DFT results

Cu2SiSSe2 (Cmc21)
functional: MACE-MPA-0 (machine-learned potential)
lowest zone-center optical phonon frequency (negative if imaginary): 49.67 cm⁻¹

Rh5Ta4 (#139)
functional: PET-OMat-S (machine-learned potential)
lowest zone-center optical phonon frequency (negative if imaginary): 82.48 cm⁻¹